DFT results

InMoO4(O2) [P21/m] was studied in r2SCAN+rVV10, where its calculated E$_g$ (direct) equals 2.17 eV.
triclinic Cu$_2$NiO$_3$ [P$\bar{1}$] was studied in r2SCAN+U, where its calculated E$_g$ (direct) equals 0.91 eV.
Within HSE06, MgSe [Pnma] is found to have a calculated E$_g$ (direct) of 3.28 eV and a bandgap calculated with spin–orbit coupling (SOC) of 3.24 eV. When MgSe (zinc blende, F-43m) is measured, the band gap is 4.05 eV (300 K).
Within HSE06, rhombohedral BeCrN$_2$ [R3m] is found to have a calculated E$_g$ (direct) of 1.88 eV.
Within HSE06, trigonal NaMgAlIrO$_6$ [P312] is found to have a calculated E$_g$ (direct) of 2.02 eV.
CuTaF8 [P-1] (no spin) was studied in r2SCAN+rVV10, where its calculated E$_g$ (direct) equals 0.92 eV.
Within r2SCANh, orthorhombic Cs$_3$Ge$_8$Bi [Imm2] is found to have a calculated E$_g$ (direct) of 2.26 eV, a bandgap calculated with spin–orbit coupling (SOC) of 1.81 eV, a crystal density of 4.15 g/cc and an E$_{hull}$ (compound itself excluded from the hull) of 68 meV atom⁻¹.
orthorhombic Tl$_2$MoSe$_4$ [Pnma] was studied in r2SCAN, where its calculated E$_g$ (direct) equals 1.40 eV.
Within HSE06, rhombohedral SrLaAlTiO$_6$ [R3] is found to have a calculated E$_g$ (direct) of 4.67 eV and a bandgap calculated with spin–orbit coupling (SOC) of 4.61 eV.
Within HSE06, MoSi2As4 [P63/mmc] is found to have a calculated E$_g$ (direct) of 1.05 eV.
Within HSE06, tetragonal Ba$_2$PtO$_2$ [I4/mmm] is found to have a calculated E$_g$ (direct) of 1.62 eV.
Within HSE06, tetragonal CaMn$_2$As$_2$ [I4/mmm] is found to have a calculated E$_g$ (direct) of 1.30 eV.